Computed values

formula	symmetry	case	method	remark	result
(101) surface of α-cristobalite SiO$_{2}$ with a single-silanol density of 4.9 nm⁻²	-	N atom (in C6H19N3Sb; bonded to 2 C and Sb) of reacted Sb(NMe2)3 (turned into C6H19N3Sb (with H from the slab, on O)), coverage 0.61 per nm²	r²SCAN ΔSCF on r²SCAN+rVV10 geometries	its lab check passed, but had no case like this; other products may be lower; less sure, as electrons probably drifted into a level that the hole pulls down	N 1s binding energy (referenced to the vacuum level of the adsorbate-free surface, calibrated to one measured line) 403.28 eV
seventh transition state in the aqueous cleavage of the Si-N bond of Si(NH2)2F-N(SiH3)2 (a cluster model of silicon nitride) by water (helped by H3PO4)	-	3 further explicit waters, etchant at 1 mol/L, associative path; at this point: Si-N breaks	B3LYP-D4/C-PCM	-	Si–N distance to the leaving group 2.701 angstrom; imaginary frequency (absolute value) 75 1/cm
TiAl	P4/mmm, tetragonal	one H atom captured by the Ti monovacancy, H next to 3 Ti and 2 Al	r²SCAN+rVV10 on rescaled r²SCAN geometries	not checked against measurements; run without spin, though r2SCAN would give the crystal moments	vacancy trapping energy of interstitial hydrogen neglecting zero-point energy (positive when trapping is favorable) 0.23 eV; H–vacancy binding energy (relative to interstitial H, positive for attraction, with r2SCAN ZPE correction) 0.22 eV
InGaZnO$_{4}$ (amorphous)	-	Zn atom (bonded to 4 O; 3.39 Å from the defect) at interstitial H (charge +1; as a hydroxyl; nearest metals Ga at 2.4 Å, Zn at 2.6 Å, Ga at 2.6 Å, Ga at 3.1 Å and Zn at 3.1 Å)	r²SCAN	such values missed their lab check; a learned potential made the glass; the sign means little, as η is near 1	⁶⁷Zn quadrupolar coupling constant C_Q 35.0 MHz; quadrupolar asymmetry parameter η$_{Q}$ 0.98
individual Ir adatom at the Ru(0001) B-step with triangular microfacets	-	-	transition-state theory on r²SCAN+rVV10 with PBEsol's prefactor	this method missed its lab check on barriers; the program warned about an electronic state; the slab's magnetism may be an artefact	per-path rate constant for adatom hopping on the terrace at 25 °C 170 s⁻¹; per-path rate constant for adatom hopping on the terrace at 100 °C 19000 s⁻¹; per-path rate constant for adatom hopping on the terrace at 250 °C 4.2e+06 s⁻¹; per-path rate constant for adatom hopping on the terrace at 400 °C 8.3e+07 s⁻¹
h-BN	P63/mmc	Ir on B's site	HSE06	a charge may not be stable	max. stable charge state q 2 e
TaC	Fm-3m, cubic	random vacancies on the Ta sublattice, 12.0 per 100 lattice sites, or 24% of the Ta sites	PBEsol	some light atoms bonded to each other	typical Ta–Ta nearest-neighbor distance 3.04 angstrom; typical d$_{NN}$(Ta→C) 2.11 angstrom; typical C–C nearest-neighbor distance 3.00 angstrom
the reaction Al(CH3)3* + RuCl4* → Al(CH3)3Cl* + RuCl3* on Al-terminated RuAl(100)	-	-	r²SCAN+rVV10//rev-vdW-DF2	the same calculation in rev-vdW-DF2 missed its lab check; close to its periodic image, so may depend on the cell's size; further bonds break past the saddle	energy barrier measured from the isolated adsorbed reactants 0.53 eV
the gas-phase dissociative electron attachment e⁻ + HCOOMe → CH3OCO⁻ + H	-	parent molecule: methyl formate	CCSD(T)//ωB97X-D3(BJ)	not checked against measurements	thermodynamic threshold energy at 0 K 2.87 eV
GaN	-	H$_{i}$-Fe$_{Ga}$ associate, charge 0, Cs symmetry, local vibrational mode: the 3rd highest of 4, a bend or wag of H across its bond to N	r²SCAN	-	fraction of the mode's kinetic energy localized on the defect's H atom 0.84; normalized kinetic energy distribution (KED) weight in the mode for a neighboring N atom 1.03 Å away from the defect's H 0.13; angle between the c axis and the displacement of the defect H atom 88 degrees
homogeneous gas reaction in which Co(CO)$_{2}$(NO) oxidatively adds CH$_{3}$OH to afford CoH(CH$_{3}$O)(CO)$_{2}$(NO)	-	-	ωB97X-D3(BJ)	spin-contaminated	ΔS‡ (298 K, 1 bar, singlet path, vs. separated reactants) -163.8 J/(mol K); zero-point energy correction to the activation enthalpy from separated reactants (singlet pathway) -8.1 kJ/mol
(310)-oriented CuAl surface	C2/m, monoclinic	outer planes as cut: Al/Cu/Al/Cu at depths of 0.0/0.3/0.7/0.9 Å, axes: 12.1 × 4.1 × 6.9 Å	optB88-vdW//rev-vdW-DF2	not checked against measurements	E$_{surf}$ (at mid-range chemical potentials) 1.46 J m⁻²